DFT results

clean Cu(111) surface, reaction Co(iPr-amd)2 → C16H33CoN4* + H* (by C-H scission; Co(iPr-amd)2 = bis(N,N'-diisopropylacetamidinato)cobalt), lateral cell area 1.48 nm², under 10 Pa of gas by transition-state theory on r2SCAN+rVV10 (remark: this method missed its lab check on sticking probabilities; a lower, reacted state exists; assumes that the H is carried off; the adsorbed molecule has a nearly broken bond) → base-10 logarithm of the per-site net rate in s⁻¹ at 150 °C, assuming no competing reactions 3.9, base-10 logarithm of the per-site net rate in s⁻¹ at 250 °C, assuming no competing reactions 4.1, base-10 logarithm of the per-site net rate in s⁻¹ at 350 °C, assuming no competing reactions 3.9, base-10 logarithm of the per-site net rate in s⁻¹ at 450 °C, assuming no competing reactions 3.1
hydroxylated monoclinic HfO2(-111) surface with 2.3 terminal and 2.3 bridging OH groups per nm², reaction [C4H9S]* + MoO2Cl2 → Cl* + [C4H9S]MoO2Cl at a full inhibitor layer of butanethiol (bound by BuSH + OH* → C4H9S* + H2O; 3.8 per nm²), lateral cell area 1.31 nm², under 10 Pa of gas by transition-state theory on optB88-vdW//r2SCAN+rVV10 (remark: not checked against measurements; a higher saddle may lie on the way; in the adsorbed product the ligand only bridges to the surface; no saddle was found; the products lie above the transition state; with estimated vibrations) → base-10 logarithm of the per-site net rate in s⁻¹ at 250 °C, assuming no competing reactions 0.4, base-10 logarithm of the per-site net rate in s⁻¹ at 400 °C, assuming no competing reactions 1.5, base-10 logarithm of the per-site net rate in s⁻¹ at 550 °C, assuming no competing reactions 2.2
SiOCH, modeled as methylated amorphous SiO2 with 2.8 Si-CH3 and 1.4 OH per nm², reaction O-[C3H9Si]* + Ir(MeCp)(chd) → O-Ir(chd)* + [C3H9Si]MeCp (Ir(MeCp)(chd) = (1,3-cyclohexadiene)(methylcyclopentadienyl)iridium) at a full inhibitor layer of (dimethylamino)trimethylsilane (bound by SiMe3(NMe2) + H* → SiC3H9* + C2H7N; 0.7 per nm²), lateral cell area 1.45 nm², under 10 Pa of gas by transition-state theory on optB88-vdW//r2SCAN+rVV10 (remark: not checked against measurements; a higher saddle may lie on the way; one patch of a glass that a learned potential made; the slab may have a lower form; with estimated vibrations) → base-10 logarithm of the per-site net rate in s⁻¹ at 150 °C, assuming no competing reactions -30.2, base-10 logarithm of the per-site net rate in s⁻¹ at 250 °C, assuming no competing reactions -24.7, base-10 logarithm of the per-site net rate in s⁻¹ at 350 °C, assuming no competing reactions -20.9
TiN(111), with a full layer of NH in the places of the next N, reaction N-H* + Ru(dmbd)(CO)3 → N-Ru(CO)3(dmbd·H)* (Ru(dmbd)(CO)3 = tricarbonyl(2,3-dimethylbutadiene)ruthenium), 0.93 nm² cell, gas at 10 Pa by transition-state theory on r2SCAN+rVV10 (remark: this method missed its lab check on sticking probabilities; a structure isn't fully relaxed; crowded by its periodic images; the path was followed in a higher electronic state; the product can fall back, so it assumes a further step that takes 1 s; with estimated vibrations) → base-10 logarithm of the per-site net rate in s⁻¹ at 150 °C, assuming no competing reactions -19.2, base-10 logarithm of the per-site net rate in s⁻¹ at 250 °C, assuming no competing reactions -18.0, base-10 logarithm of the per-site net rate in s⁻¹ at 350 °C, assuming no competing reactions -17.2, base-10 logarithm of the per-site net rate in s⁻¹ at 450 °C, assuming no competing reactions -16.5
clean W(110) surface, reaction HfCl4 → HfCl3* + Cl* at a full inhibitor layer of pinacolborane (bound by HBpin → BC6H12O2* + ½ H2; 2.7 per nm²), lateral cell area 1.48 nm², under 10 Pa of gas by transition-state theory on r2SCAN+rVV10 (remark: not checked against measurements; from a constrained structure, not a true saddle; the inhibitors move aside, over an unknown barrier; the product can fall back, so it assumes a further step that takes 1 s; the top may be a constrained point on the way into the layer; with estimated vibrations) → base-10 logarithm of the per-site net rate in s⁻¹ at 150 °C, assuming no competing reactions -8.0, base-10 logarithm of the per-site net rate in s⁻¹ at 250 °C, assuming no competing reactions -9.2, base-10 logarithm of the per-site net rate in s⁻¹ at 350 °C, assuming no competing reactions -9.9
clean Ru(0001) surface, reaction [C4H9Si]H* + Ru(EtCp)2 → [C4H9Si]Ru(EtCp)* + EtCpH (Ru(EtCp)2 = bis(ethylcyclopentadienyl)ruthenium) at a full inhibitor layer of butylsilane (bound by SiH3(nBu) → SiC4H10* + H2; 6.3 per nm²), lateral cell area 1.57 nm², under 10 Pa of gas by transition-state theory on r2SCAN+rVV10 (remark: not checked against measurements; from a constrained structure, not a true saddle; the final products' energy is unknown; the reference layer relaxed to a lower form; with estimated vibrations) → base-10 logarithm of the per-site net rate in s⁻¹ at 150 °C, assuming no competing reactions -121.4, base-10 logarithm of the per-site net rate in s⁻¹ at 250 °C, assuming no competing reactions -98.5, base-10 logarithm of the per-site net rate in s⁻¹ at 350 °C, assuming no competing reactions -82.9